Calculated properties

formula  space group  case  functional  calculated band gap [eV]
monoclinic Ti4CuSi4(010) surface  C2/m, #12  film thickness 7.2 Å  LDA  0.0
tetragonal Yb2Pd5Pt  I4/mmm, #139  -  r2SCAN  0.0
LiAlSi2O6  C2/c  (001) surface, 9.8 Å film  HSE06  5.0
orthorhombic ScZr2Co(001) surface  Pnma, #62  film thickness 8.5 Å  HSE06  0.0
Al2Cu  -  (010) film, about 8 Å thick ({110} on the underlying cubic axes), with Co for the outermost Cu  HSE06  0.0
Li2MgZnN2  R3m  -  SCAN+rVV10  1.9
Zr2Rh2SbAs  P-4m2  -  HSE06  1.5
tetragonal Ag3CuAl3(110) surface  I4mm, #107  film thickness 4.2 Å  HSE06  0.0